Calculated properties

| crystal | space group | theory | result |
|---|---|---|---|
| Mg<sub>2</sub>AlGe<sub>2</sub>P<sub>5</sub> | I-4 | r2SCAN | modulus of elasticity in shear 38 GPa; Young's modulus E 98 GPa |
| SrRu<sub>4</sub>O<sub>12</sub> | P2/m | r2SCAN | formation enthalpy -1.21 eV atom⁻¹ |
| Ni<sub>2</sub>GaAl | P4/mmm | PBEsol | volume 11.8 Å³ per atom |
| Bi<sub>2</sub>Ge<sub>2</sub>O<sub>7</sub> | I-42d | r2SCAN | volumetric mass density 8.46 g cm⁻³; E<sub>hull</sub> (compound itself excluded from the hull) 88 meV per atom; atomization energy per atom 4.47 eV atom⁻¹ |
| NiCuH | P4/nmm | r2SCAN | theoretical bandgap energy 0.00 eV |
| Ni<sub>5</sub>SiO<sub>7</sub> | C2/m | r2SCAN+U | bulk modulus B<sub>0</sub> 190 GPa |
| Y<sub>2</sub>Cu<sub>2</sub>O<sub>5</sub>(110) | Pna2<sub>1</sub> | r2SCAN+U+rVV10 | surface energy per unit area 1.37 J m⁻² |
| NbPt<sub>7</sub>B(001) | P4/mcc | r2SCAN+rVV10 | surface energy per unit area 1.76 J m⁻² |
| Na<sub>2</sub>Hf<sub>8</sub>C<sub>7</sub>O<sub>2</sub>(0001) | R-3m | r2SCAN+rVV10 | WF 3.79 eV |
| Cs<sub>2</sub>Au | P-3m1 | r2SCAN+rVV10 | formation enthalpy -0.17 eV atom⁻¹ |
| IrTaO<sub>5</sub> | Cc | r2SCAN | largest atom-resolved magnetic moment 0.23 Bohr magnetons; saturation magnetic polarisation J<sub>s</sub> 0.00 T; abs(P(E<sub>F</sub>)) 0.00 %; energy advantage of parallel spin alignment over the best alternative arrangement -5 meV per magnetic atom |
| ZnUHf<sub>22</sub>O<sub>24</sub>N<sub>16</sub> | Pm | r2SCANh | theoretical bandgap energy 2.73 eV |
| Fe<sub>2</sub>Pd<sub>5</sub>Pt<sub>2</sub>(20-1) | C2/m | r2SCAN | surface energy per unit area 1.83 J m⁻² |
| PdZr<sub>2</sub>AsTe<sub>2</sub> | R-3m | r2SCAN | volumetric mass density 7.60 g cm⁻³; E<sub>hull</sub> (compound itself excluded from the hull) 116 meV per atom; atomization energy per atom 4.76 eV atom⁻¹; density of states at the Fermi energy 0.61 per eV per atom |
| RhV<sub>3</sub>S<sub>4</sub> | C2/m | r2SCAN | net spin moment 0.00 μ_B/atom |
| rock-salt MnN | Fm-3m | r2SCAN | modulus of elasticity in shear 131 GPa; Young's modulus E 323 GPa |